{"formula": "rutile germanium(IV) oxide", "case": "Hg on the Ge site (HgGe), charge -1, spin 1/2, about D2h symmetry, nucleus: Ge with 6 O at 1.83 to 1.94 Å, 2.93 Å from the atom with the most spin, mean of 2 alike", "xc": "HSE06", "remark": "the isotropic part lacks core polarization", "principal ⁷³Ge hyperfine value (smallest in size) [MHz]": 8.91, "principal ⁷³Ge hyperfine value (middle in size) [MHz]": 9.35, "principal ⁷³Ge hyperfine value (largest in size) [MHz]": 9.46}